First-principles data

- PtCu2Al3 in P-3m1: hybrid DFT (HSE06) electronic density of states near the Fermi level (within about 0.2 eV) 0.163 states/eV per atom
- Sr2RuAlO6 in Fm-3m, +1% biaxial strain in the (001) plane: DFT (r2SCAN) (remark: not the ground state) magnetization M 0.3 μ_B/atom